DFT results

rev-vdW-DF2 predicts that the reaction AlH(CH₃)₂Br(a) → AlH(CH₃)₂(a) + Br(a) on Al-terminated γ-TiAl(110) (remark: this method missed its lab check; a bond is so stretched that an adsorbate may be little more than its pieces; the barrier may be far too high, as the path may not begin at the reactant's lowest pose; an earlier saddle may be higher) has an E_TS − E_IS, with the adsorbed reactant as initial state of 0.48 eV.

DFT (LDA) predicts that Pca2₁ Hf₀.₅Zr₀.₅O₂ with 3.12% Mg on cation sites, compensated by vacancies on 1.56% of O sites (biaxially strained (+3%) (001) film, one Zr₁₆Hf₁₅MgO₆₃ special quasi-random supercell, monodomain state, direction 1 the long axis and direction 3 the polar axis, with P measured from fluorite) (remark: not checked against measurements) has an elastic stiffness constant C11 of 238 GPa, an elastic stiffness constant C22 of 349 GPa, an elastic stiffness constant C33 of 333 GPa, an elastic stiffness constant C23 of 105 GPa, an elastic stiffness constant C13 of 75 GPa and an elastic stiffness constant C12 of 63 GPa.